Compound, Symmetry, System, Theory, Remark, Result
interstitial H near the interface of SiO2 on the polar faces of GaN, -, "1.2 Å into the GaN from interface 1, the Ga face, (0001), of GaN against SiO2, bonded to 1 N at charge +1, bonded to 1 Ga at charge -1", HSE06 hybrid DFT, one site in one model; shallow levels aren't counted; its depth differs with its charge, stable charge state at the VBM of GaN 1 e; stable charge q at the GaN conduction-band edge Fermi level position -1 e
alpha-aluminium oxide, -, "V_{Al}-Si_{Al}, charge +1, C3 symmetry, atom: the defect's Si, with 6 O as neighbours", PBEsol at r2SCAN's lattice, the ground state's spin is unsure, highest local vibrational mode (LVM) frequency with only this atom allowed to move 441 cm⁻¹
adsorbed SiH3 on a CoSi(100) surface terminated by cobalt and silicon and already carrying 2.6 acetylacetonate ligands per square nanometer, -, "1.56 nm² cell, acac: acetylacetonate", r2SCAN+rVV10//rev-vdW-DF2, the same calculation in rev-vdW-DF2 missed its lab check on clean surfaces; the slab's lower magnetic state isn't used, reaction energy of formation from gaseous SiH4 and gaseous H2 -0.45 eV
vanadium mononitride, P-6m2, "gold impurity atoms dissolved, rich limits set by the pure elements or spontaneous vacancies, ignoring other compounds", RPBE on r2SCAN geometries, not checked against measurements, "V-rich equilibrium activation enthalpy of interstitial diffusion, with its most stable site as the zero of energy 8.87 eV; N-rich equilibrium activation enthalpy of interstitial diffusion, with its most stable site as the zero of energy 10.82 eV"
3C-carborundum, F-43m, "V_{C}-P_{Si}, 3C polytype, charge 0, spin 1/2, about Cs symmetry, nucleus: C with 4 Si at 1.88 to 1.89 Å, 1.89 Å from the atom with the most spin, mean of 2 alike", DD-PBE0 on HSE06 geometries, -, ¹³C Fermi contact term a 4.46 MHz; dipolar ¹³C hyperfine coupling constant T (A∥ = a_iso + 2T) 2.55 MHz; integrated spin magnetization in the atom's Voronoi volume 0.024 electrons
aqueous-phase H2O2/HCl oxidation of the Si–Si bond in a SiH2F-SiH3 cluster representing silicon, -, "3 further explicit waters, etchant at 1 mol/L, its parts already together, one-step oxidation", ωB97M-V/C-PCM//B3LYP-D4, this method missed its lab check, "G(reactant complex) − G(separated reactants) at 25 °C 26.8 kJ/mol; transition-state Gibbs free energy relative to separated reactants, formation of 3 Si-O bonds with Si-Si and O-O cleavage and 2 H transfers at 25 °C 102.1 kJ/mol; ΔG of the product complex vs. separated reactants (25 °C) -524.0 kJ/mol"
O vacancy near the interface of a SiO2 layer on the polar faces of Al0.25Ga0.75N, -, "1.1 Å into the amorphous SiO2 from interface 2, the N face, (000-1), of Al0.25Ga0.75N against SiO2, total charge 0, reaction: Si-Si + H2 → Si-H + H-Si", r2SCAN meta-GGA, one path at one site in one model; not checked against measurements, energy change from the isolated neutral site and gaseous H2 to the initial state -0.01 eV; relative energy of the transition state (zero: separated neutral site and H2 gas molecule) 2.41 eV; ΔEFS vs. neutral site + H2(g) 0.64 eV
α-cristobalite SiO2(101) with 4.9 single silanols per nm², -, "band of the Si-O stretch of OH bonded to Si (mixed with the bend of OH bonded to Si; motion of the slab's own bonds; 6 modes per cell) at the reacting site before the step O-H* + SiMe3(NC4H8) → O-SiMe2(NC4H8)* + CH4, 1.6 nm² cell", DFT (PBEsol), "not checked against measurements; rough, from few k-points", IR intensity per cell summed over both in-plane directions 740 km/mol